First-principles data

With Tersoff (force field), we obtain for R8 Ge (R-3) a total energy per atom referenced to the hexagonal diamond (lonsdaleite) phase of 387.1 meV per atom.